DFT results

hexagonal Ca3IrAl3Si2(10-10) in P-62m, hexagonal (17.8-Å-thick slab) was studied in PBEsol, where its electronic density of states near the Fermi level (within about 0.2 eV) equals 0.623 states/eV per atom.
The (010) surface of Hf3NbCN2 in Imm2 (9.0 Å film) was studied in vdW-DF-cx, where its electronic density of states near the Fermi level (within about 0.2 eV) equals 0.525 states/eV per atom.